| Formula | Symmetry | Method | DOS within ~0.4 eV of EF [states/eV per atom] | Spin polarization near the Fermi level [%] | Maximum site-projected spin moment [Bohr magnetons] |
|---|---|---|---|---|---|
| Ni4O5 | Cmcm | LDA+U | 0.353 | 99.96 | 1.571 |